clean Si(001)-(2×1) surface, reaction PH2C(CH3)3(g) → PHC(CH3)3* + H* (dissociative adsorption) at facing atoms of two dimer rows (bare Si and bare Si), in-plane supercell area 2.36 nm² / rev-vdW-DF2//r2SCAN+rVV10 (remark: r2SCAN+rVV10 missed its lab check on barriers; a state with two lone dangling bonds may have a lower, spin-polarized form) / activation barrier from the adsorbed state 0.46 eV / transition-state energy relative to the separated reactants -1.16 eV / reverse barrier 0.68 eV
the gas-phase dissociation Mn(OH)(Me-amd)⁺ → Mn(OH)⁺ + Me-amd, Me-amd: N,N'-dimethylacetamidinato / ωB97M-V//ωB97X-D3(BJ) (remark: not checked against measurements) / fragmentation energy at 0 K 3.99 eV
initially bare W(110), after adsorbing 10.6 N per nm², removal of one surface atom as W(g), 0.85 nm² cell / RPBE//r2SCAN+rVV10 (remark: not checked against measurements; a rebuilt layer, which a real surface needn't reach; an upper bound) / E_removal (easiest site found, any ligands from the surface) 8.38 eV
beta-Ga2O3 (C2/m, No. 12), hafnium–vacancy defect pair (Hf_Ga–v_Ga), Ga sites: CN = 4 to O, d_avg = 1.84 Å, and CN = 4 to O, d_avg = 1.84 Å, M = 2 μB (q = +2), 1 μB (q = +1) / r2SCAN + one-dimensional multiphonon theory with HSE06 coupling (remark: the spin is unsure; one charge is never the lowest (negative U); the pair isn't bound at some charges; one vibration describes it poorly; from an extrapolated curve; other routes probably dominate; such values missed their lab check badly, and real capture can be far faster) / electron capture cross section by direct multiphonon emission at 300 K for the defect in charge state +2 6.5e-17 cm²
amorphous multicomponent oxide with In, Ga and Zn cations in a mole ratio of 2:1:3, In atom (bonded to 6 O; 2.82 Å from the defect) at interstitial H (charge -1; as a hydroxyl; nearest metals Zn at 2.3 Å, In at 2.5 Å, Zn at 2.6 Å, In at 2.8 Å and In at 2.8 Å) / LAK on r2SCAN geometries (remark: such values missed their lab check, which had only other elements; a learned potential made the glass; it may ionize in a larger cell; metals trap two of the electrons, and in HSE06 such forms are almost never as stable as charge +1) / ¹¹⁵In C_Q 212 MHz
N2H4* → 2 NH2* on CH2CHCH2-precovered Ru(0001) (2.9 CH2CHCH2/nm²), slab cell with a surface area of 1.02 nm² / harmonic transition-state theory on r2SCAN+rVV10//rev-vdW-DF2 (remark: the same calculation in rev-vdW-DF2 missed its lab check on clean surfaces' barriers; any barrier to entering the layer is left out) / log10 of the probability of reaction per impinging gas molecule at 300 °C, provided the layer does not block it 0.0
zinc-blende ZnS, vacancy–hydrogen defect pair (v_S–H_i), -1 charge state, C_2v configuration / RPBE at r2SCAN's lattice (remark: the cell may be too small) / ⟨d(H–Zn)⟩ (defect H, 2 neighbors, 64-site cell, 1 k-point) 1.685 Å
short-circuited Mo(110)/wurtzite Al0.67Sc0.33N(0001)/Mo(110) capacitor, 8 cation planes thick, ordered alloy with zigzag chains of the rarer cation, bcc Mo strained to fit the film, abrupt single-domain model, with Ru in place of the metal of the electrode's first plane at its top interface, polarized toward the top interface / PBEsol with a finer k-mesh on r2SCAN+rVV10 geometries (remark: the same calculation in HSE06 missed its lab check; an electrode reconstructed) / n-type Schottky barrier with polarisation pointing away from the interface 0.83 eV / electron Schottky barrier height with polarization pointing toward the interface 1.08 eV / p-type Schottky barrier with polarisation pointing away from the interface 2.02 eV / φBp at the interface where P points from the film into the electrode 1.77 eV
oxidation of Si(SiH3)(OH)2-H at its Si-H bond by H2O2 with added HF in aqueous solution (cluster model of Si), multi-step oxidation pathway, 3 extra explicit waters, 1 mol L⁻¹ pre-associated etchant / PBE0-D3(BJ)/SMD//B3LYP-D4 (remark: this method missed its lab check) / Gibbs energy change ΔG for forming the prereaction complex from the separated reactants at 25 °C 7.1 kJ mol⁻¹ / ΔG(separated reactants → TS1) for Si-O formation with 2 H transfers at 25 °C 60.5 kJ mol⁻¹ / relative Gibbs energy of the intermediate adduct (25 °C, separated reactants taken as zero) 58.4 kJ mol⁻¹ / ΔG of TS2 relative to the separated reactants (H–O formation, Si–H and O–O cleavage, 2 H transfers, 25 °C) 88.1 kJ mol⁻¹ / ΔG of the product complex vs. separated reactants (25 °C) -457.6 kJ mol⁻¹
zinc-blende BP, hydrogen-for-phosphorus substitution, 1E20 defects/cm3, defect charge -1 e, 1 unpaired e⁻, H relaxed away from the ideal site, free-carrier scattering not included / PBEsol (partly with r2SCAN force constants) + T-matrix and Boltzmann transport (remark: the same calculation in r2SCAN missed its lab check on dopants that give free carriers; leaves out scattering by the defect's spin or reorientation; from a small supercell, whose images affect the defect strongly) / mean rate of pure mass-difference scattering of phonons by defects at 1.5 THz 0.034 ns⁻¹ / mean rate of pure mass-difference scattering of phonons by defects at 2 THz 0.11 ns⁻¹ / mean rate of pure mass-difference scattering of phonons by defects at 3 THz 0.51 ns⁻¹ / mean rate of pure mass-difference scattering of phonons by defects at 4 THz 1.6 ns⁻¹ / mean rate of pure mass-difference scattering of phonons by defects at 6 THz 7.9 ns⁻¹ / mean rate of pure mass-difference scattering of phonons by defects at 8 THz 28 ns⁻¹
amorphous In-Ga-Zn oxide (In:Ga:Zn = 1:3:6), O atom (bonded to 1 Ga and 2 Zn; 3.65 Å from the defect) at interstitial H (charge -1; as a hydroxyl; nearest metals Zn at 2.3 Å, Zn at 2.5 Å, Ga at 2.6 Å, Ga at 2.6 Å and Zn at 2.7 Å) / LAK on r2SCAN geometries (remark: such values missed their lab check; a learned potential made the glass; it may ionize in a larger cell; metals trap two of the electrons, and in HSE06 such forms are almost never as stable as charge +1) / ¹⁷O quadrupole coupling constant (C_Q) 4.44 MHz
BN (F-43m, No. 216), oxygen–vacancy defect pair (O_N–v_B), charge +1, spin 3/2, about C3v symmetry, nucleus: B with 4 N at 1.53 to 1.57 Å, 1.53 Å from the atom with the most spin, mean of 3 alike / DD-PBE0 on HSE06 geometries (remark: a state with opposed spins is lower; not HSE06's ground state) / isotropic ¹¹B hyperfine coupling constant -7.40 MHz / b(¹¹B) (A∥ = a + 2b) 1.11 MHz / CQ(¹¹B) 0.33 MHz / net spin within the atom's Voronoi cell -0.004 electrons
monoclinic HfO2 (P21/c, No. 14), nitrogen–copper defect pair (N_O–Cu_i), charge -1, spin 1/2, on the O site with 4 Hf at a mean 2.20 Å, about C1 symmetry, nucleus: O with 4 Hf at 2.11 to 2.29 Å, 2.87 Å from the atom with the most spin / HSE06 (remark: this charge is never the stable one) / p-orbital spin population in the atom's PAW sphere 0.032 electrons
N2H4* → NH2NH* + H* on Mo(321) already carrying 2.7 × 10¹⁴ CH2CHCH2/cm², slab cell with a surface area of 1.11 nm² / r2SCAN+rVV10//rev-vdW-DF2 (remark: not checked against measurements; the layer rearranges into a higher form than its reference, and a lower one may exist) / reaction energy with each species adsorbed separately -1.08 eV
inward diffusion of F at the Si-terminated hexagonal MoSi2(10-11) surface, 9.8 fluorine adatoms per square nanometer (7 per cell), all left on the surface but the most weakly bound, which moves from its best buried site no deeper than 2.15 Å to its best site 2.15 to 4.3 Å deep / rev-vdW-DF2 + harmonic transition-state theory (remark: not checked against measurements; a whole plane shifted sideways, so it may depend on the slab's size) / log₁₀ k (T = 200 °C, k in s⁻¹) 1.5 / log₁₀ k (T = 300 °C, k in s⁻¹) 3.5 / log₁₀ k (T = 400 °C, k in s⁻¹) 4.9
single interstitial Ti atom in a-Si4O5N2, energetically preferred site of each cell, arithmetic mean over cells / DD-PBE0 on r2SCAN geometries (remark: not checked against measurements; a learned potential made the glass; charge or spin leaves the guest in some cells; an electronic state is unsure) / (+3/+2) defect level above the top of the valence band 1.80 eV / (+2/+1) defect level above the top of the valence band 3.33 eV
wurtzite AlN (P63mc), Ge on Al's site next to Zr on Al's site, charge +1, spin 1/2, about Cs symmetry, nucleus: Al with 4 N at 1.85 to 1.90 Å, 3.2 Å from the atom with the most spin, mean of 2 alike / HSE06 (remark: this charge is never the stable one; the sign means little, as η is near 1) / ²⁷Al quadrupolar coupling constant 2.75 MHz / η_EFG 0.99
amorphous oxide of In and Ga in the atomic ratio 1:1, In atom (bonded to 6 O; to 5 O without the defect; 2.67 Å from the defect) at an O vacancy holding two H (charge +2; as one H on metal and a hydroxyl; the missing O was bonded to 2 In and 2 Ga; nearest metals Ga at 2.0 Å, In at 2.3 Å, Ga at 2.3 Å, In at 3.0 Å and In at 3.3 Å) / r2SCAN (remark: not checked against measurements; a learned potential made the glass; without the cell's charged background, about 0.2 eV higher per unit of positive charge; with the core hole its sign may differ) / initial-state In 1s core-level shift (CLS) from the mean In binding energy in the defect-free film -0.11 eV / In 1s BE shift (initial state only, same atom, defective minus pristine) -0.01 eV
amorphous As2Se3, one NH3 molecule / r2SCAN+rVV10 (remark: not checked against measurements; a learned potential made the glass; in some cells one of the path's saddles is unconfirmed, so the barrier may be too low, or a lower path may be missing, or counted from a lower form of the glass) / median diffusion barrier over 5 cells (highest point on the lowest-barrier path through the glass, relative to the lowest-energy site) 1.13 eV / activation energy for diffusion with ZPE correction (peak of the most favourable route through the glass, measured from the lowest-energy site, median across 5 cells) 1.09 eV
monoclinic ZrO2 (P21/c), Ga on Zr's site next to Nb on Zr's site, in its lowest form at each charge / DD-r2SCAN (remark: the pair may not be bound; the supercell may bias an open shell's anisotropy; not checked against measurements) / ∂E^f/∂ε_biax, (001) plane, tensile ε > 0, q = -2, EF = VBM 40 meV/% / strain sensitivity of the charged-state formation energy at the VBM, q = -2, uniaxial tensile stress along [100], signed per unit tensile strain -78 meV/%
amorphous InGaZnO4 (cooled at 3 K/ps), O atom (bonded to 1 In and 3 Zn; 3.78 Å from the defect) at an O vacancy (charge 0; the missing O was bonded to 2 In and 2 Zn; nearest metals In at 1.9 Å, In at 1.9 Å, Zn at 2.2 Å, Zn at 2.3 Å and Ga at 3.4 Å) / r2SCAN (remark: not checked against measurements; a learned potential made the glass; with the core hole its sign may differ) / initial-state O 1s core-level shift (CLS) from the mean O binding energy in the defect-free film 0.00 eV / O 1s BE shift (initial state only, same atom, defective minus pristine) 0.01 eV
first transition state in the aqueous oxidation of the Si-Si bond of SiH-Si at a corner of a ten-atom cage cut from silicon and capped with H, as on a (111) face (a cluster model of silicon) by H2O2 with NH3, 3 further explicit waters, etchant at 1 mol/L, its parts already together, multistep oxidation; at this point: Si-O forms / ωB97M-V/SMD//B3LYP-D4 / Wiberg bond index of the Si–Si bond to the leaving group 0.97 / intrinsic atomic orbital (IAO) charge on the Si center 0.02 e / intrinsic atomic orbital (IAO) charge of the departing silicon 0.35 e
B-Ta2O5, palladium-for-tantalum substitution / r2SCAN with HSE06 band edges (remark: less sure for a partly filled d or f shell; an unsure finite-size correction; the host's gap is unsure) / (-3/-5) defect level above the top of the valence band 4.28 eV / (-3/-5) defect level below the bottom of the conduction band 0.46 eV
polar orthorhombic Hf0.5Zr0.5O2(111) thin film (space group Pca2_1) with rhodium (111) top and bottom electrodes shorted together, 6 cation planes thick, ordered alloy, fcc Rh strained to fit the film, abrupt single-domain model, polarization counted from cubic fluorite, with 1/2 O removed and 1/2 F added for each outermost cation at its top interface, polarized toward the top interface / TASK on r2SCAN+rVV10 geometries (remark: the same calculation in HSE06 missed its lab check) / n-type Schottky barrier with polarisation pointing away from the interface 2.42 eV / electron Schottky barrier height with polarization pointing toward the interface 2.38 eV / p-type Schottky barrier with polarisation pointing away from the interface 2.88 eV / φBp at the interface where P points from the film into the electrode 2.92 eV